At the r2SCAN+rVV10 level, the etch step *ReO3 + *F → ReO3F(g) (the Re is an adatom, and takes F from the terrace) on Re(0001) with 3.8 F/nm² on the terrace (A = 1.05 nm² per surface cell) (remark: the saddle covers only part of the step) shows a rhenium-fluorine distance in the transition-state geometry, for the bond that forms of 3.64 Å, a Re-F distance at the transition state, a bond that the reaction breaks, shorter of two of 2.83 Å, a r‡(Re-F), longer of two cleaved bonds of 3.11 Å and a lower-bound estimate of the imaginary harmonic frequency at the transition state of 111 cm^-1.